{"formula": "added carbon atom in amorphous Ta50C25N25", "case": "in one cell, at the highest saddle of the easiest endless path, with nearby atoms N 1.92, Ta 2.10, Ta 2.16, Ta 2.18, Ta 2.33 Å away", "xc": "r2SCAN", "remark": "a learned potential made the glass", "imaginary vibrational frequency of C in the fixed host (lowest of three modes) [cm⁻¹]": 372, "vibrational frequency of C in the fixed host (middle of three modes) [cm⁻¹]": 512, "vibrational frequency of C in the fixed host (highest of three modes) [cm⁻¹]": 724}